{"formula": "chlorine-on-oxygen substitutional defect in InGaZnO4 (amorphous, 270 K/ps cooling)", "xc": "HSE06 (relaxed in HSE06)", "remark": "a learned potential made the glass; not checked against measurements; the sites that gave a value needn't be typical", "RMS deviation of the O vacancy filling reaction energy from its site average (source ½Cl2, q = 0 unfilled and +1 filled, electron chemical potential at the CBM) [eV]": 0.52, "RMS deviation of the O vacancy filling reaction energy from its site average (source ½Cl2, q = +2 unfilled and +1 filled, electron chemical potential at the CBM) [eV]": 1.00}
{"formula": "nitrogen substituting for oxygen in amorphous indium gallium zinc oxide (In:Ga:Zn = 2:1:2)", "xc": "r²SCAN", "remark": "a learned potential made the glass; not checked against measurements, and a related check on crystals missed", "RMS deviation of the O vacancy filling reaction energy from its site average (source ½N2, q = 0 unfilled and -1 filled, electron chemical potential at the CBM) [eV]": 0.45, "RMS deviation of the O vacancy filling reaction energy from its site average (source ½N2, q = +2 unfilled and -1 filled, electron chemical potential at the CBM) [eV]": 0.74}